Formula, Space group, Theory, Result
DyTlSiS4, P21/m, r2SCAN+rVV10, occupied S 3p band center relative to the valence band maximum -2.10 eV
TlK3As2, Ibam, r2SCAN+rVV10, occupied As 4s band center relative to the valence band maximum -9.27 eV; arsenic 4p occupation number per atom 4.2; occupied As 4p band center relative to the valence band maximum -0.94 eV
InMgKI4, P21/m, r2SCAN+rVV10, occupied I 5p band center relative to the valence band maximum -1.82 eV
ZrAuRbS3, P21/m, r2SCAN+rVV10, occupied S 3p band center relative to the valence band maximum -3.17 eV
PaI3Br, C2/m, r2SCAN+rVV10, occupied Br 4p band center relative to the valence band maximum -3.93 eV
TlNa2KCl4, P2/m, r2SCAN+rVV10, occupied Cl 3p band center relative to the valence band maximum -1.79 eV
K2Li2ThTe4, C2/m, r2SCAN+rVV10, occupied Te 5s band center relative to the valence band maximum -9.71 eV; tellurium 5p occupation number per atom 4.9; occupied Te 5p band center relative to the valence band maximum -1.28 eV
In2AgSbTe2, I-4m2, r2SCAN+rVV10, occupied Sb 5s band center relative to the valence band maximum -9.50 eV; antimony 5p occupation number per atom 3.5; occupied Sb 5p band center relative to the valence band maximum -2.72 eV; tellurium 5s occupation number per atom 1.7; occupied Te 5s band center relative to the valence band maximum -11.33 eV; tellurium 5p occupation number per atom 4.5